crystal & symmetry & case & functional & remark & magnetic moment [μB/atom] \\
\hline
ScFe$_{4}$Ga & F-43m & noncoplanar tetrahedral spin state & DFT (r2SCAN) & - & 0.00 \\
NiO & I4/mmm & uud spin arrangement & r2SCAN+rVV10 & - & 0.33 \\
Nb$_{2}$WVO$_{8}$ & Cmmm & - & hybrid DFT (HSE06) & not the ground state & 0.08 \\
ScMnNS & P4/mmm & - & DFT-LDA & - & 0.81 \\
Cu$_{2}$WO$_{5}$ & C2/m & - & DFT (PBEsol) & - & 0.00 \\
Ir$_{5}$CoAl$_{4}$ & P4/mmm & biaxially strained by +1% in the (001) plane & DFT (r2SCAN) & doubtful: the run may have ended in a false, metastable or unconverged electronic or spin state & 0.00 \\
CrRh3 & Pm-3m & +1.2% uniaxial strain along [111] & DFT (PBEsol) & - & 0.29 \\
Mn2Ge & P63/mmc & -1% uniaxial strain along [0001] & DFT (PBEsol) & - & 1.37 \\